Computed values

bromine-terminated silicon (100) in the 2×1 reconstruction (one Br at each end of every dimer), recoil ejection of Br from the surface, primary knock-on atom Br in the topmost position, 1 Br–Si bond to the slab, directed along the normal toward vacuum, 1.18 nm² cell, 0 K
functional: DFT-r2SCAN
bromine–silicon bond length to the surface before the kick: 2.22 Å
Bader charge on the kicked Br atom before the kick: -0.65 e